First-principles data

| crystal | space group | system | functional | remark | substitution energy [eV] |
|---|---|---|---|---|---|
| chalcopyrite-type CuN2P | - | nitrogen-site chlorine, 1 of 16 replaced | PBEsol | - | 4.59 |
| beta-BaO14P4V2 | - | oxygen-site chlorine (site 5 of 7), 1 of 28 replaced | HSE06 | doubtful: it includes the strain energy of another functional's geometry | 4.15 |
| GaAlNP | Cm | S substituting for P (site 2 of 3), 1 in 9 | PET-MAD-S 1.6 (machine-learned potential) | - | -1.35 |
| IrIn3 | P42/mnm | Hg substituting for In (2-fold site), 1 in 24 | HSE06 | - | -0.02 |
| hexagonal Co3MoRu3W | P-6m2, no. 187 | ruthenium-site iron, 1 of 9 replaced | r2SCAN | - | 0.66 |
| stannite Cu2GeSe4Zn | I-42m, no. 121 | copper-site sodium, 1 of 8 replaced | PBEsol | - | -0.74 |
| L10 VIr | P4/mmm | Sb substituting for Ir, 1 in 16 | HSE06 | - | 0.32 |
| ScHf2Zr4Ti | P4/mmm | V substituting for Ti, 1 in 4 | PBEsol | - | 0.74 |
| trigonal Hf2O9Pb3Sn | P3m1, no. 156 | lead-site antimony (site 3 of 3), 1 of 9 replaced | PET-OMat-S (machine-learned potential) | - | 0.75 |
| trigonal SZr2 | P-3m1, no. 164 | sulfur-site chlorine, 1 of 9 replaced | MACE-MPA-0 (machine-learned potential) | - | 1.41 |
| tetragonal MgSb2Sn | I-42d, no. 122 | magnesium-site copper, 1 of 10 replaced | MACE-MPA-0 (machine-learned potential) | - | 0.90 |
| tetragonal Hg2PoTe | P4/mmm, no. 123 | polonium-site arsenic, 1 of 8 replaced | r2SCAN | - | 0.75 |
| S3Sn2 | - | sulfur-site phosphorus (2-fold site) in a sheet, 1 of 18 replaced | r2SCAN | - | 1.93 |
| 2H-ScCuO2 | P63/mmc | Mn substituting for Sc, 1 in 8 | PBEsol | doubtful: two programs disagree under PBEsol | 5.24 |
| cubic AsCu3Se4 | P-43m, no. 215 | arsenic-site phosphorus, 1 of 8 replaced | PET-OMAD-S (machine-learned potential) | - | -0.02 |
| rhombohedral Ca3O6W | R-3, no. 148 | oxygen-site bromine (site 2 of 2), 1 of 24 replaced | HSE06 | - | 3.58 |
| rhombohedral CCdN2 | R-3m, no. 166 | cadmium-site lead, 1 of 13 replaced | PET-OMat-S (machine-learned potential) | - | 0.33 |
| thortveitite-type Ge2O7Sc2 | C2/m, no. 12 | germanium-site copper, 1 of 8 replaced | LDA | doubtful: it includes the strain energy of another functional's geometry | 6.52 |
| wolframite-type InO4V | - | vanadium-site scandium, 1 of 4 replaced | r²SCAN+D3(BJ) | - | 1.67 |
| rhombohedral CGaTi6 | R-3, no. 148 | carbon-site nitrogen, 1 of 4 replaced | PET-OMat-S (machine-learned potential) | - | -2.11 |
| Ca2CuO3 | Immm | Sn substituting for Ca, 1 in 10 | HSE06 | - | 4.94 |
| antifluorite GeMg2 | - | magnesium-site beryllium, 1 of 32 replaced | PBEsol+D3(BJ) | - | 1.54 |
| tetragonal Ag5Ca4Mg | P4/mmm, no. 123 | calcium-site hafnium (8-fold site), 1 of 16 replaced | r2SCAN | - | 1.06 |
| monoclinic CuLi2NiO4 | P2/m, no. 10 | nickel-site silver, 1 of 4 replaced | BLYP | doubtful: it includes the strain energy of another functional's geometry | 3.46 |
| hexagonal PtSiZr | P6_3mc, no. 186 | platinum-site iron, 1 of 12 replaced | r²SCAN+rVV10 | - | 1.66 |
| trigonal Al2Ir | P31m, no. 157 | aluminum-site tin (13-fold site), 1 of 36 replaced | r²SCAN+D3(BJ)+SOC | doubtful: it includes the strain energy of another functional's geometry | 1.49 |
| trigonal AuPt2Te3 | P-3m1, no. 164 | tellurium-site selenium, 1 of 18 replaced | r2SCAN | - | -0.08 |
| rhombohedral Cd4HgSTe4 | R3m, no. 160 | sulfur-site bromine, 1 of 4 replaced | HSE06 | - | 0.32 |
| trigonal SZn | P3m1, no. 156 | sulfur-site carbon (site 8 of 8), 1 of 24 replaced | r²SCAN+D3(BJ) | doubtful: it includes the strain energy of another functional's geometry | 6.42 |
| CdHg6SeTe6 | Imm2 | Ga substituting for Hg (site 1 of 3), 1 in 12 | HSE06 | doubtful: it includes the strain energy of another functional's geometry | 0.27 |
| Y3NiIn2Ga3 | P31m | Al substituting for Ga, 1 in 9 | r2SCAN | - | -0.06 |
| monoclinic CuMn2Sn2 | P2/c, no. 13 | tin-site antimony (6-fold site), 1 of 12 replaced | HSE06 | doubtful: it includes the strain energy of another functional's geometry | -0.16 |